With MACE-MPA-0 (machine-learned potential), we obtain for HfTiN2H2 (P4mm) a lowest zone-centre optic mode frequency (negative when imaginary) of 130.8 cm⁻¹.
With PET-MAD-S 1.6 (machine-learned potential), we obtain for MgTaPd2 (Cmmm) a lowest zone-centre optic mode frequency (negative when imaginary) of 67.37 cm⁻¹.
With SevenNet-l3i5 (machine-learned potential), we obtain for monoclinic Cu₂MgGeS₂Te₂ (#5) a lowest zone-centre optic mode frequency (negative when imaginary) of 54.83 cm⁻¹.
Calculations on tetragonal Cd₅OSe₄ (#119) with MACE-MPA-0 (machine-learned potential) yield a lowest zone-centre optic mode frequency (negative when imaginary) of 28.10 cm⁻¹.
With MACE-MPA-0 (machine-learned potential), we obtain for MnCu2B4 (Immm) (remark: doubtful: it relaxed to a cell whose proportions differ from the given one's by over 8%) a lowest zone-centre optic mode frequency (negative when imaginary) of 100.6 cm⁻¹.
With MACE-MPA-0 (machine-learned potential), we obtain for orthorhombic CaSnZn₂O₄ (#25) a lowest zone-centre optic mode frequency (negative when imaginary) of 83.45 cm⁻¹.
With SevenNet-0 (machine-learned potential), we obtain for EuZnSbF (P4/nmm) a lowest zone-centre optic mode frequency (negative when imaginary) of 41.31 cm⁻¹.
With PET-OMat-S (machine-learned potential), we obtain for tetragonal Pt₄S (#114) a lowest zone-centre optic mode frequency (negative when imaginary) of -52.11 cm⁻¹.
With PET-OMat-S (machine-learned potential), we obtain for orthorhombic SrSn₂Te₃ (#71) a lowest zone-centre optic mode frequency (negative when imaginary) of -38.91 cm⁻¹.
With rev-vdW-DF2, we obtain for SnMo2S5Te (P3m1) a lowest zone-centre optic mode frequency (negative when imaginary) of 17.49 cm⁻¹.
Calculations on tetragonal TaCu₂Al (#123) with PET-OMat-S (machine-learned potential) yield a lowest zone-centre optic mode frequency (negative when imaginary) of 132.2 cm⁻¹.
Calculations on cubic MnIrCoSn (#216) with SOGGA11 yield a lowest zone-centre optic mode frequency (negative when imaginary) of 147.9 cm⁻¹.